First-principles data

Zn₂RhLa (Cmcm, no. 63) by DFT (r2SCAN) => mean Bader charge (La) 1.39 e, mean Bader charge (Rh) -1.10 e, mean Bader charge (Zn) -0.14 e
Ba₄Te₃S (P2/c, no. 13) by r²SCAN+SOC => valence spin splitting 0.00 meV, valence spin splitting coefficient α 0.00 eV Å, conduction spin splitting 0.00 meV, conduction spin splitting coefficient α 0.00 eV Å
In₄PdRhSr₂ (Amm2, no. 38) by DFT (r2SCAN) (remark: metallic, and in good metals electrons carry most of the heat) => bulk over shear modulus 1.97, longitudinal sound speed 3.56 km/s, transverse sound speed 1.96 km/s, mean sound speed 2.18 km/s, Debye temperature 224 K, minimum lattice thermal conductivity 0.49 W/(m K)
SnO (tin monoxide) (I4/m, no. 87) by r²SCAN+rVV10 => electrons per atom (filled shells, Sn 5s) 1.5, band centre from the valence band top (filled shells, Sn 5s) -4.98 eV, electrons per atom (filled shells, Sn 5p) 1.3, band centre from the valence band top (filled shells, Sn 5p) -3.48 eV, electrons per atom (filled shells, O 2p) 5.0, band centre from the valence band top (filled shells, O 2p) -4.36 eV
Er₂LaCs₃Se₆ (C2/m, no. 12) by r²SCAN+rVV10 => distance to the next valence band 0.00 eV
InAu₂La₅ (I4/mcm, no. 140) by DFT (r2SCAN) => net spin moment (with spin-orbit coupling) 1.20 μB per formula unit
MnMgSe₂ (P4̄m2, no. 115) by r²SCAN+rVV10 => bulk modulus 52 GPa
Yb2Fe17 (P63/mmc) by DFT (r2SCAN) => nearest neighbours (Fe–Fe) 2.41 Å, nearest neighbours (Yb–Fe) 2.95 Å
PtTaSi (P6̄2m, no. 189) by DFT (r2SCAN) => unscreened plasma energy of free electrons 2.60 eV, least unscreened plasma energy over polarisations 2.44 eV, lowest plasmon 22.52 eV, sunlight absorbed by an opaque piece 49 %, daylight through a 10 nm film 26 %, width of hyperbolic range 0.00 eV
Au₂Er₅Sb (I4/mcm, no. 140) by DFT (r2SCAN) => mean Bader charge (Er) 1.36 e, mean Bader charge (Au) -2.31 e, mean Bader charge (Sb) -2.08 e
AgBSe₂ (P1̄, no. 2) by r²SCAN+rVV10 => bulk modulus 20 GPa
TiGeTe (P4/nmm, no. 129) by r²SCAN+rVV10 => states at Fermi level with spin-orbit coupling 0.25 per eV per atom
BaScSe3 (C2/m) by r²SCAN+rVV10 => volume 29.1 Å³/atom
Al₂MgLa₂ (Cmmm, no. 65) by DFT (r2SCAN) => interband ε2 (0.5 eV) 29, interband ε2 (0.75 eV) 25, interband ε2 (1 eV) 31, interband ε2 (1.25 eV) 26, interband ε2 (1.5 eV) 28, interband ε2 (2 eV) 21
MnTl₃Cl₅ (I4/mcm, no. 140) by r²SCAN+U+rVV10 shifted to the HSE06 gap => onset of direct absorption at 1 per μm 3.93 eV, calculated onset above band gap 0.02 eV, onset of direct absorption at 10 per μm 4.63 eV, direct absorption at 589 nm 0.00 per μm, efficiency of an ideal solar cell 0.5 μm thick by direct absorption 0.1 %
InIrCe (P6̄2m, no. 189) by DFT (r2SCAN) => energy of formation -0.77 eV/atom
MoMnRh2 (I4/mmm) by DFT (r2SCAN) => electrons per atom (filled shells, Mo 4d) 5.2, band centre from the Fermi level (filled shells, Mo 4d) -2.80 eV, electrons per atom (filled shells, Mn 3d) 5.5, band centre from the Fermi level (filled shells, Mn 3d) -2.77 eV, electrons per atom (filled shells, Rh 4d) 8.3, band centre from the Fermi level (filled shells, Rh 4d) -2.98 eV
Au₇Pd₄Y (P1̄, no. 2) by DFT (r2SCAN) => field gradient Vzz (Y) 1.94 ×10²¹ V/m², field gradient's asymmetry (Y) 0.83
KSnSb (P63mc) by r²SCAN+rVV10 => mean Bader charge (K) 0.76 e, mean Bader charge (Sn) -0.03 e, mean Bader charge (Sb) -0.73 e
Bi₃AuNi (C2/m, no. 12) by DFT (r2SCAN) => resistivity times mean free path along worst axis 29.0 ×10⁻¹⁶ Ω m²
GaIn₃La₂ (Fmmm, no. 69) by DFT (r2SCAN) => nearest neighbours (In–Ga) 2.61 Å, nearest neighbours (La–In) 3.49 Å
CuMgLa₂ (P4/mmm, no. 123) by DFT (r2SCAN) => quadrupole coupling size (Mg) 0.649 MHz, highest NQR line (Mg) 0.195 MHz, field gradient Vzz (Cu) -0.34 ×10²¹ V/m², field gradient's asymmetry (Cu) 0.00, quadrupole coupling size (Cu) 1.81 MHz, highest NQR line (Cu) 0.904 MHz
LiLuP2S6 (C2/c) by r²SCAN+rVV10 => calculated least direct gap 3.29 eV
C₁₄H₁₆CoN₆O₄S₂ (P1̄, no. 2) by r²SCAN+rVV10 => quadrupole coupling size (S) 36.3 MHz, highest NQR line (S) 18.2 MHz